Calculated properties

We ran r2SCAN+rVV10 on the reaction HfCp2Me2 → Hf(C5H5)2Me* + Me* (HfCp2Me2 = bis(cyclopentadienyl)dimethylhafnium) at a full inhibitor layer of 3-hexyne (bound by hexyne → C6H9* + ½ H2; 3.4 per nm²) on clean W(110) (1.48 nm² supercell) (remark: not checked against measurements) and found that its TS energy relative to separated reactants is 2.57 eV, its activation barrier from the adsorbed state is 3.20 eV and its shift of the transition-state energy by the inhibitor, inhibited less uninhibited surface, each at its best site is 4.97 eV.
We ran HSE06 on r2SCAN geometries on an In atom (bonded to 6 O at 2.13 to 2.38 Å) in In-Ga-Zn oxide (amorphous, 3:1:2 metal atomic ratio) (quenched structure 3, no defects) (remark: such values missed their lab check, which had only other elements; a learned potential made the glass) and found that its nuclear quadrupole interaction constant C_Q(¹¹⁵In) is -105 MHz.